Simulation summary

crystal  space group  functional  remark  result
monoclinic Zn2CuMo2Ge  C2/m  r²SCAN  -  density 9.35 g/cm³; cohesive energy 3.65 eV/atom; states at Fermi level 0.327 per eV per atom
orthorhombic VTaB2  Pmc21  r²SCAN  -  energy of formation -0.86 eV/atom
(21-30) hexagonal Ga2CuAgO4 surface  P-6m2  r²SCAN  -  surface energy 1.09 J/m2
tetragonal BeZn3S4  I-42m  HSEsol  -  net moment 0.00 μB/atom
(110) orthorhombic zinc peroxide surface  Pnnm  r²SCAN  may be polar  surface energy 1.11 J/m2
(112) tetragonal Cr5B4 surface  P42/mmc  r²SCAN  -  surface energy 2.66 J/m2
tetragonal CuLaI4  P4/nbm  r2SCAN+D4  -  density 5.46 g/cm³; energy above competing phases 35 meV/atom
orthorhombic Be4NaP3  Cmcm  r²SCAN  -  volume 13.8 Å³/atom
orthorhombic HfTl2O3  Cmcm  r²SCAN  -  net moment 0.00 μB/atom
Hf4TlGaPbN2  Pmn21  r²SCAN  -  net moment 0.00 μB/atom
(0001) trigonal Al7Ga2 surface  P-3m1  r²SCAN  -  work function 4.24 eV
(110) orthorhombic TiY2O5 surface  -  r²SCAN  -  surface energy 1.07 J/m2